At the r²SCAN level, TiNbC$_{2}$ [R$\bar{3}$m] shows a net magnetic moment of 0.00 μB per atom.
According to r²SCAN, Tl3BiO3 [P213] has a theoretical least direct gap of 2.27 eV.
According to r²SCAN+U, TlCuO [C2/c] has a density of 8.05 g/cm³.
According to r²SCAN, the (230) surface of MgGa2SiN4 [Pmn21] has a surface energy of 1.91 J/m².